Simulation summary

Sn2ZnCdSb4 in No. 82 | r2SCAN+rVV10 | volumetric mass density 5.73 g/cm3 | formation energy with respect to competing phases 4 meV per atom | cohesive energy per atom 2.70 eV per atom
Cd3TeSe2 in No. 36 | r2SCAN+rVV10 | volumetric mass density 5.68 g/cm3 | formation energy with respect to competing phases 6 meV per atom | cohesive energy per atom 2.62 eV per atom
Ba3Tm2O6 in I4/mmm | r2SCAN | volumetric mass density 7.04 g/cm3 | formation energy with respect to competing phases 27 meV per atom
Pd7Mn in No. 225 | r2SCAN | volumetric mass density 11.13 g/cm3 | formation energy with respect to competing phases -1 meV per atom | cohesive energy per atom 4.19 eV per atom | D(EF) 1.10 per eV per atom
Y4BaO6 in No. 63 | r2SCAN | volumetric mass density 5.89 g/cm3 | formation energy with respect to competing phases 194 meV per atom | cohesive energy per atom 6.56 eV per atom | D(EF) 0.24 per eV per atom
Ta3Mg5N8 in No. 166 | PBEsol | volumetric mass density 7.83 g/cm3 | formation energy with respect to competing phases 27 meV per atom | D(EF) 0.15 per eV per atom
Au3Te6Se4 in No. 2 | r2SCAN+rVV10 | volumetric mass density 7.73 g/cm3 | formation energy with respect to competing phases -53 meV per atom | cohesive energy per atom 2.97 eV per atom | D(EF) 0.28 per eV per atom
NiMg15S16 in No. 139, ISPIN = 1 | r2SCANh | volumetric mass density 2.79 g/cm3
ZrMoN2 in R-3m | r2SCAN | volumetric mass density 8.10 g/cm3 | formation energy with respect to competing phases 220 meV per atom | cohesive energy per atom 6.29 eV per atom | D(EF) 0.50 per eV per atom
Ta2ZrN in No. 129 | r2SCAN | volumetric mass density 12.61 g/cm3 | formation energy with respect to competing phases 36 meV per atom | cohesive energy per atom 7.51 eV per atom | D(EF) 0.62 per eV per atom
Cd2SrCl6 in No. 162 | r2SCAN+rVV10 | volumetric mass density 3.59 g/cm3 | formation energy with respect to competing phases 26 meV per atom | cohesive energy per atom 3.29 eV per atom
GaAsSe in No. 55 | r2SCAN+rVV10 | volumetric mass density 5.09 g/cm3 | formation energy with respect to competing phases -1 meV per atom | cohesive energy per atom 3.42 eV per atom
Al7SbSi16O48 in No. 1 | r2SCAN+rVV10 | volumetric mass density 2.95 g/cm3 | formation energy with respect to competing phases 87 meV per atom | cohesive energy per atom 6.23 eV per atom
K2P2S6 in No. 71 | r2SCAN+rVV10 | volumetric mass density 2.19 g/cm3 | formation energy with respect to competing phases -46 meV per atom | cohesive energy per atom 3.54 eV per atom
Al4Tm3 in No. 63 | r2SCAN | volumetric mass density 6.50 g/cm3 | formation energy with respect to competing phases 79 meV per atom | D(EF) 0.61 per eV per atom
IrO3 in No. 167 | r2SCAN | volumetric mass density 9.37 g/cm3 | formation energy with respect to competing phases 110 meV per atom | cohesive energy per atom 4.52 eV per atom | D(EF) 0.44 per eV per atom
SnTbGe in No. 63 | r2SCAN | volumetric mass density 8.12 g/cm3 | formation energy with respect to competing phases -8 meV per atom | D(EF) 0.40 per eV per atom
BaTb2PdO5 in P4/mbm | r2SCAN | volumetric mass density 8.47 g/cm3 | formation energy with respect to competing phases -9 meV per atom
BaSn2Bi in Cm | r2SCAN | volumetric mass density 7.26 g/cm3 | formation energy with respect to competing phases 60 meV per atom | cohesive energy per atom 3.21 eV per atom | D(EF) 0.46 per eV per atom
Cu8Ba15NaO24 in No. 5 | r2SCAN+U | volumetric mass density 6.10 g/cm3 | formation energy with respect to competing phases 14 meV per atom
Tl2CdTe2 in C2/c, no spin | r2SCAN | volumetric mass density 7.17 g/cm3 | cohesive energy per atom 2.36 eV per atom
lautite (CuAsS) in Pnma | r2SCAN | volumetric mass density 4.91 g/cm3 | formation energy with respect to competing phases -13 meV per atom | cohesive energy per atom 3.47 eV per atom | D(EF) 0.02 per eV per atom [experimental value: CuAsS (lautite, Pna21): density = 4.9 g/cm³ (measured)]
Ca4MnF10 in I4/m | r2SCAN+U | volumetric mass density 3.44 g/cm3 | formation energy with respect to competing phases 13 meV per atom
B2 AlOs | r2SCAN | volumetric mass density 13.40 g/cm3 | formation energy with respect to competing phases 30 meV per atom | cohesive energy per atom 6.30 eV per atom | D(EF) 0.62 per eV per atom [experimental value: density = 13.288 g/cm³ (X-ray)]
Be2ZnSe3 in No. 9 | r2SCAN | volumetric mass density 4.69 g/cm3 | formation energy with respect to competing phases 14 meV per atom | cohesive energy per atom 3.67 eV per atom
RuAgTe4 in No. 10 | r2SCAN | volumetric mass density 7.30 g/cm3 | formation energy with respect to competing phases 106 meV per atom | cohesive energy per atom 3.16 eV per atom | D(EF) 0.41 per eV per atom
CuNiSc4 in No. 216 | r2SCAN | volumetric mass density 4.41 g/cm3 | formation energy with respect to competing phases 12 meV per atom | cohesive energy per atom 4.36 eV per atom | D(EF) 0.94 per eV per atom
HgCuAgSiSe4 in No. 82 | r2SCAN | volumetric mass density 6.18 g/cm3 | formation energy with respect to competing phases 8 meV per atom | cohesive energy per atom 3.08 eV per atom
nordenskiöldine (CaSnB2O6) | r2SCAN+rVV10 | volumetric mass density 4.21 g/cm3 | formation energy with respect to competing phases -15 meV per atom | cohesive energy per atom 6.22 eV per atom [experimental value: density = 4.2 g/cm³ (nordenskioldine, dolomite type, measured specific gravity)]
TeO2 in No. 19 | r2SCAN+rVV10 | volumetric mass density 5.83 g/cm3 | formation energy with respect to competing phases -59 meV per atom | cohesive energy per atom 3.85 eV per atom [experimental value: TeO2 (P41212): cohesive energy = 3.57 eV per atom (heats of formation); TeO2 (paratellurite, P41212): density = 5.99 g/cm³ (298 K)]
bixbyite In2O3 | r2SCAN+rVV10 | volumetric mass density 7.09 g/cm3 | formation energy with respect to competing phases -525 meV per atom | cohesive energy per atom 4.65 eV per atom [experimental value: density = 7.2 g/cm³, cohesive energy = 4.46 eV per atom (heats of formation)]
AlZrCo2 in No. 225 | r2SCAN+rVV10 | volumetric mass density 7.04 g/cm3 | formation energy with respect to competing phases -86 meV per atom | cohesive energy per atom 5.44 eV per atom | D(EF) 0.24 per eV per atom